First-principles data

| crystal | space group | case | method | remark | result |
|---|---|---|---|---|---|
| Co | Fm-3m | C_i-O_i defect pair, supercell size: 108 sites | PBEsol on rescaled r2SCAN geometries | not checked against measurements | E_bind for the most energetically favourable geometry found (positive if bound) -0.047 eV |
| hydroxylated monoclinic HfO2(-111), with 2.3 terminal OH and 2.3 bridging OH per nm² | - | C atom (in C2H6ClSi; bonded to 3 H and Si; one of 2 alike) of reacted SiMe2Cl2 (split into C2H6ClSi (on Hf and O) and Cl (on Hf)), coverage 0.76 per nm² | HSE06 ΔSCF on r2SCAN+rVV10 geometries | its lab check passed, but had no case like this; other products may be lower | C 1s core ionization energy (relative to the vacuum level of the surface with no adsorbate, calibrated using one experimental peak) 289.21 eV |
| aqueous oxidation of the Si-H bond of SiH(CH3)2-H (a cluster model of hydrogen-rich SiC or SiCO) by HO2⁻ | - | microsolvated by 3 additional H2O, etchant at 1 M, multistep oxidative route, not the lowest identified | ωB97M-V/C-PCM//B3LYP-D4 | this method missed its lab check | Gibbs free energy barrier at 25 °C (largest rise from the reactants or any preceding minimum) 85.2 kJ/mol |
| HfZrO4 | Pc | Al on Zr's site next to Ta on Hf's site, polar orthorhombic phase, Hf and Zr in alternate (001) planes, charge -2, atom: Ta with 6 O at 1.98 to 2.19 Å and 1 Zr at 2.91 Å, part of the defect | DFT (r2SCAN) | - | ground-state q_Bader(Ta) 2.31 e |
| amorphous InGaZnO_x (In/Ga/Zn molar ratio 1/4/1) | - | Ga atom (bonded to 4 O; 2.83 Å from the defect) at an O vacancy (charge +2; the missing O was bonded to 1 In, 1 Ga and 1 Zn; nearest metals Ga at 2.4 Å, Zn at 2.6 Å, In at 2.6 Å, Ga at 2.8 Å and Ga at 2.9 Å) | LAK on r2SCAN geometries | such values missed their lab check; a learned potential made the glass | C_Q (e²qQ/h) of ⁷¹Ga -11.1 MHz |
| Mo(110) (clean) | - | band of the C-H stretch of CH3 bonded to Mo and Si (the 3rd highest in wavenumber of 3 such; one mode per cell) at the reacting site before the step F* + SiMe3* → SiMe3F (earlier: SiMe3F dissociates at its bond to F), cell covering 1.1 square nanometres | rev-vdW-DF2 | not checked against measurements | surface-normal component of the infrared intensity per cell 0.3 km/mol |
| gaseous GeCl3(Me-amd) | - | name: trichloro(N,N'-dimethylacetamidinato)germane | G0W0@ωB97X-D3(BJ)//ωB97X-D3(BJ) | not checked against measurements | binding energy of occupied level 26, counted from the highest, with levels of like energy grouped 27.6 eV; binding energy of occupied level 27, counted from the highest, with levels of like energy grouped 30.6 eV |
| Si3N4(10-10) (β), bare then modified, 2 N ⟶ 3 O at 6.0 nm⁻² | - | recoil ejection of SiO3 from the surface, SiO3 kicked as a unit along the outward surface normal, shared ligands included, bound by 1 Si-O and 3 O-Si bonds, Si 2.42 Å below the topmost atom, 1.32 nm² supercell, T = 0 K, one 29.67 eV recoil trajectory | r2SCAN molecular dynamics | - | off-normal angle of the SiO trajectory as it gets clear of the surface 59 degrees; E_trans,∥(SiO) on clearing the surface 1.56 eV; rovibrational kinetic energy of SiO as it clears the surface 0.62 eV; slab KE as the SiO fragment clears the surface 4.94 eV; max atomic displacement (slab atoms, at the time of SiO escape) 3.47 Å |
| rhombohedral Bi2Se3 | - | Ag_i center, growth conditions chosen to minimise the dopant's formation energy, Ag chemical potential 0 eV referenced to the element | r2SCAN+rVV10 with HSE06 band edges + a hydrogenic model with r2SCAN's band mass | a lower state may be missing; not checked against measurements | formation energy in the 0 charge state with the Fermi level at the valence band maximum 0.56 eV |
| amorphous In-Ga oxide (In:Ga = 3:1) | - | In atom (bonded to 4 O at 2.03 to 2.09 Å), defect-free, quenched sample 8 | LAK on r2SCAN geometries | such values missed their lab check, which had only other elements; a learned potential made the glass | ¹¹⁵In nuclear quadrupole coupling constant (C_Q) 219 MHz |
| gas-phase abstraction Ni(Me-amd)2 + H → Ni(CH3NC(CH3)NCH2)(Me-amd) + H2 | - | Me-amd: N,N'-dimethylacetamidinate | ωB97M-V//ωB97X-D3(BJ) | this method missed its lab check on transition metals' reaction enthalpies; spin-contaminated | ΔH_r(T = 298 K) -89.2 kJ/mol; reaction free energy ΔG at 100 °C and 1 bar -101.0 kJ/mol; reaction free energy ΔG at 200 °C and 1 bar -104.6 kJ/mol; reaction free energy ΔG at 300 °C and 1 bar -108.4 kJ/mol; reaction free energy ΔG at 400 °C and 1 bar -112.2 kJ/mol |
| gaseous TiCpF3 | - | name: (cyclopentadienyl)trifluorotitanium | G0W0@ωB97X-D3(BJ)//ωB97X-D3(BJ) | not checked against measurements | binding energy of occupied level 13, counted from the highest, with levels of like energy grouped 28.1 eV; binding energy of occupied level 14, counted from the highest, with levels of like energy grouped 35.1 eV |